Calculated properties

crystal  symmetry  case  functional  remark  result
α-quartz SiO2  P3221  F on O's site next to interstitial H, net spin 1 μB at charge +1 and 0 μB at charge 0  HISS  one charge is never the lowest (negative U); this method missed its lab check  (0/+1) CTL above the VBM 1.88 eV; (0/+1) CTL below the CBM 7.09 eV
hydroxylated α-Al2O3(0001) slab bearing 15.3 bridging OH per square nanometer of surface  -  band of the O-H stretch of hydrogen-bonded OH bonded to two Al (the 4th highest in wavenumber of 4 such; one mode per cell) at the reacting site after the step O-H* + (O)2HfCl2* → (O)3HfCl* + HCl (earlier: HfCl4 binds at O-H and loses Cl as HCl, then the grafted group loses Cl as HCl to another O-H), 1.4 nm² cell  r2SCAN+rVV10  such values missed their lab check in r2SCAN+rVV10; the product may have lower forms; rough for a hydrogen-bonded group  anharmonic wavenumber estimated from a Morse potential 3440 cm⁻¹
amorphous In-Zn oxide (In:Zn = 1:2)  -  Zn atom (with a share of the trapped electrons; neighbours O at 1.98, 2.03 and 2.19 Å; nearest metal Zn at 2.60 Å; 1.46 Å from the defect) at an O vacancy with one H 2.9 Å away (charge -1; as H on metal; the missing O was bonded to 4 Zn; the metals nearest to the vacant site are Zn at 1.5 Å, Zn at 1.6 Å, Zn at 1.8 Å, Zn at 2.3 Å and Zn at 3.2 Å)  HSE06 ΔSCF on r2SCAN geometries  not checked against measurements; a learned potential made the glass; it may ionize in a larger cell; metals trap two of the electrons, and in HSE06 such forms are almost never as stable as charge +1; without the cell's charged background, about 0.2 eV higher per unit of positive charge  ΔBE(Zn 2p) relative to the Zn mean in the defect-free film -0.09 eV
In-Ga-Zn oxide (amorphous, 4:1:1 metal atomic ratio)  -  O atom (bonded to 1 In and 2 Ga; 2.62 Å from the defect) at an O vacancy with one H 3.7 Å away (charge -1; as H on metal; the missing O was bonded to 4 In; the metals nearest to the vacant site are Ga at 1.7 Å, In at 1.7 Å, In at 1.8 Å, In at 3.2 Å and Zn at 3.6 Å)  LAK on r2SCAN geometries  such values missed their lab check; a learned potential made the glass; it may ionize in a larger cell; metals trap two of the electrons, and in HSE06 such forms are almost never as stable as charge +1  ¹⁷O quadrupolar coupling constant C_Q 4.97 MHz
In-Ga-Zn oxide (amorphous, 2:1:3 metal atomic ratio)  -  Zn atom (with a share of the trapped electrons; neighbours O at 2.00, 2.06 and 2.16 Å; nearest metal Ga at 2.45 Å; 2.4 Å from the defect) at an O vacancy holding one H (charge -1; as H on metal; the missing O was bonded to 2 In and 2 Zn; nearest metals In at 2.2 Å, In at 2.3 Å, Zn at 2.4 Å, Ga at 2.9 Å and Zn at 3.0 Å)  r2SCAN ΔSCF  not checked against measurements; a learned potential made the glass; it may ionize in a larger cell; metals trap two of the electrons, and in HSE06 such forms are almost never as stable as charge +1; without the cell's charged background, about 0.2 eV higher per unit of positive charge  ΔBE(Zn 2p) relative to the Zn mean in the defect-free film 0.02 eV
a shorted capacitor of wurtzite Al0.67Sc0.33N (0001) between Mo(110) electrodes  -  8 cation planes thick, ordered alloy with zigzag chains of the rarer cation, bcc Mo strained to fit the film, single domain, with Mg in place of all the outermost cations at its top interface, polarized toward the top interface, at the interface that the polarization points away from  r2SCAN+rVV10  not checked against measurements; an interface reacted  density of atomic contacts across the interface between film-side Sc and electrode-side Mo 15.7 per nm²; minimum d(Sc–Mo) across the interface (film Sc, electrode Mo) 2.74 Å; mean contact distance between the film's scandium and the electrode's molybdenum atoms 3.28 Å
In-Ga-Zn oxide (amorphous, 2:1:1 metal atomic ratio)  -  Ga atom (bonded to 4 O; 3.16 Å from the defect) at interstitial H (charge -1; as H on metal; nearest metals In at 1.8 Å, Ga at 1.9 Å, Ga at 2.7 Å, Ga at 3.2 Å and In at 3.2 Å)  HSE06 on r2SCAN geometries  such values missed their lab check; a learned potential made the glass; the structure isn't a minimum in HSE06; usually not the lowest form at this charge; includes a lasting rearrangement of the glass; the sign means little, as η is near 1  C_Q(⁷¹Ga) -15.8 MHz
ordered AlSb0.125As0.875  F-43m  Re on the Al site (ReAl), an ordered alloy, on the 16e site with 3 As + 1 Sb neighbours at a mean 2.49 Å  G0W0 from r2SCAN + r2SCAN relaxation energies  spin-orbit coupling matters here, and is left out; less sure for a partly filled d or f shell; not converged with the cell's size; not checked against measurements  (0/+1) CTL above the VBM 0.85 eV
(Zn, La) co-substituted perovskite SrHfO3 (1 Zn on Hf sites and 2 La on Sr sites per 8 formula units)  -  lowest arrangement found, stress-free, space group P1, pseudocubic axes a ≤ b ≤ c  r2SCAN+rVV10  this method missed its lab check  soft-mode frequency along the a axis 133 cm⁻¹; frequency of the b-polarised soft phonon 234 cm⁻¹; soft-mode frequency ω_s in the c direction 236 cm⁻¹; relative weight of the soft mode in the phonon part of the permittivity (E ∥ a) 0.15; fractional soft-mode contribution to ε_ion along b 0.14; relative weight of the soft mode in the phonon part of the permittivity (E ∥ c) 0.12
Sb/β-Si3N4(0001) (single adatom, clean surface)  -  -  DFT-PBEsol  not checked against measurements; the surface is metastable, as it has a lower form  ΔE_ads from the free atom (negative = exothermic) -3.309 eV
interstitial H close to the interface of HfO2 on the In-terminated (001) surface of InP  -  4.5 Å into the InP from interface 2, the lower cation-terminated (001) face of InP against HfO2, bonded to 1 H at charge +1, bonded to 1 In at charge -1  DFT-HSE06  one site in one model; one charge is only metastable; the defect moves or rebonds away from this site; its depth differs with its charge; this method missed its lab check; includes rebonding  configuration coordinate displacement ΔQ for the +1/-1 transition 15.1 amu^½ Å
bare Ta(110) substrate  -  ordered monolayer of the carboxylic acid C3H6O2 (R-COOH → RCOO* + ½ H2, R = ethyl), 5.21 molecules per nm², 2 per cell  rev-vdW-DF2  a carboxylate has bent over, and binds through its carbon too  average number of molecule–surface bonds 8 per molecule; average distance from the adsorbate's O to the surface Ta atoms it is bonded to 2.25 Å; average distance from the adsorbate's C to the surface Ta atoms it is bonded to 2.54 Å
Ru(acac)2(CO)2 adsorbed on Al-terminated RuAl(100) precovered with 4.3 C2H5 per nm²  -  1.61 nm² cell, acac: acetylacetonate  rev-vdW-DF2  this method missed its lab check on clean surfaces; it binds differently on the clean surface  ΔΔE_ads vs. clean surface (positive = weaker binding) 2.89 eV
In-Ga-Zn oxide (amorphous, 2:1:2 metal atomic ratio)  -  In atom (bonded to 5 O at 2.03 to 2.21 Å), defect-free, quenched sample 5  HSE06 on r2SCAN geometries  such values missed their lab check, which had only other elements; a learned potential made the glass  C_Q (e²qQ/h) of ¹¹⁵In 236 MHz
GaN(0001), with three Cl for every four top Ga atoms  -  one impact of a neutral 25 eV Ar atom, incident along the normal, aimed at a point 0.1 Å from the middle of the widest gap between the top atoms, on a line that passes 0.89 Å from Ga 0.1 Å below the top and 0.96 Å from N 0.7 Å below the top, slab at 0 K, at the moment of the greatest force on the projectile  r2SCAN molecular dynamics  one trajectory, not a mean  force on the bombarding species 31.6 eV/Å; distance r from the incident particle to the nearest Ga atom 1.63 Å; vertical distance of the projectile below the host's top atom (negative above it) -0.94 Å; kinetic energy carried by the projectile 7.02 eV
sandwich of non-crystalline Al2O3 between TiN(001) slabs (oxygen content raised by 5.2 atoms per nm²)  -  Ti atom (bonded to 5 N at 2.05 to 2.16 Å; 2.2 Å from the defect's centre; 4.3 Å into the electrode from the electrode's other outer plane) at an N vacancy (4.3 Å into the electrode from the electrode's outer plane) in a stack  LAK ΔSCF on r2SCAN geometries  atoms' shifts narrowly missed their lab check; one small model of the interface; the stack has a lower, rebuilt form  Ti 2p3/2 core-electron binding energy (CEBE) from the Fermi level, with one-line calibration to experiment 454.64 eV; Ti 2p XPS chemical shift from the mean line of the electrode interior in the defect-free stack -0.27 eV